## tetragonal Ti₂ZnGa in P4/mmm, #123
SevenNet-0 (machine-learned potential) results
B0: 127 GPa

## cubic CuGaSn in F4̄3m, #216
PET-OMAD-S (machine-learned potential) results
B0: 73 GPa

## monoclinic Sr₂CuSn₃ in Cm, #8
MACE-MPA-0 (machine-learned potential) results
B0: 37 GPa

## Na2YAgI5Br in P1
GGA-PBEsol results
B0: 12 GPa

## VPd2Pt in P4/mmm
GGA-PBEsol results
B0: 233 GPa

## Ti2NAs in R3m
MACE-MPA-0 (machine-learned potential) results
B0: 201 GPa

## cubic NaLiSe in F4̄3m, #216
GGA-PBEsol results
B0: 29 GPa

## rhombohedral CdSnO₃ (cadmium metastannate) in R3c, #161
MACE-MPA-0 (machine-learned potential) results
B0: 147 GPa
lab value: CdSnO3 (phase not stated): bulk modulus = 185 GPa